rhombohedral Ca<sub>2</sub>AsI(0001) covered by face-centered cubic Ag(111)
functional: r²SCAN+rVV10 with HSE06 band edges
remark: this method failed a lab check: a barrier's change between two metals on one substrate
electron barrier height: 0.811 eV
hole barrier height: 1.29 eV

Fm-3m Pt(110) on P-43m Cu3TaTe4(110)
functional: r²SCAN+rVV10 with HSE06 band edges
remark: this method failed a lab check: a barrier's change between two metals on one substrate
electron barrier height: 0.712 eV
hole barrier height: 0.920 eV

tetragonal Ag<sub>2</sub>BaGeS<sub>4</sub>(100) covered by cubic CoAl(111)
functional: r²SCAN+rVV10 with HSE06 band edges
remark: this method failed a lab check: a barrier's change between two metals on one substrate
electron barrier height: 1.25 eV
hole barrier height: 0.373 eV

tetragonal Sr<sub>3</sub>SiO<sub>5</sub>(110) covered by tetragonal TiAl<sub>3</sub>(112)
functional: r²SCAN+rVV10 with HSE06 band edges
remark: this method failed a lab check: a barrier's change between two metals on one substrate
electron barrier height: 2.67 eV
hole barrier height: 2.95 eV

cubic Bi<sub>4</sub>Si<sub>3</sub>O<sub>12</sub>(100) covered by tetragonal MoSi<sub>2</sub>(001)
functional: r²SCAN+rVV10 with HSE06 band edges
remark: this method failed a lab check: a barrier's change between two metals on one substrate
electron barrier height: 2.42 eV
hole barrier height: 2.41 eV

Mg(0001)/single-layer HfSe<sub>2</sub> junction
functional: r²SCAN+rVV10 with HSE06 band edges
remark: this method failed a lab check: a barrier's change between two contacts, against spectra
electron barrier height: 0.200 eV
hole barrier height: 0.936 eV

rhombohedral IrF<sub>3</sub>(0001) covered by fcc Au(111)
functional: r²SCAN+rVV10 with HSE06 band edges
remark: this method failed a lab check: a barrier's change between two metals on one substrate
electron barrier height: 2.29 eV
hole barrier height: 0.943 eV

monoclinic ZrO<sub>2</sub>(110) covered by CsCl-type TmTl(111)
functional: r²SCAN+rVV10 with HSE06 band edges
remark: this method failed a lab check: a barrier's change between two metals on one substrate; 4f levels left out
electron barrier height: 0.611 eV
hole barrier height: 4.59 eV

orthorhombic ScAlN<sub>2</sub>(110) [wurtzite (10-10)] covered by fcc Pd(110)
functional: r²SCAN+rVV10 with HSE06 band edges
remark: this method failed a lab check: a barrier's change between two metals on one substrate
electron barrier height: 2.59 eV
hole barrier height: 1.62 eV

Ruddlesden-Popper Ca<sub>3</sub>Ti<sub>2</sub>O<sub>7</sub>(100) covered by cubic Ni<sub>3</sub>Ge(100)
functional: r²SCAN+rVV10 with HSE06 band edges
remark: this method failed a lab check: a barrier's change between two metals on one substrate
electron barrier height: 0.835 eV
hole barrier height: 3.20 eV

perovskite GdGaO<sub>3</sub>(001) covered by cubic NbN(100)
functional: r²SCAN+rVV10 with HSE06 band edges
remark: this method failed a lab check: a barrier's change between two metals on one substrate; 4f levels left out
electron barrier height: 1.53 eV
hole barrier height: 4.29 eV

orthorhombic Zn<sub>2</sub>SnO<sub>4</sub>(010) [spinel (110)] covered by monoclinic TaSb<sub>2</sub>(20-1)
functional: r²SCAN+rVV10 with HSE06 band edges
remark: this method failed a lab check: a barrier's change between two metals on one substrate
electron barrier height: 0.0230 eV
hole barrier height: 2.79 eV